Calculated properties

Within r2SCAN meta-GGA, RbAuH2 (space group P63/mmc) is found to have a volume per atom of 24.9 Å3/atom.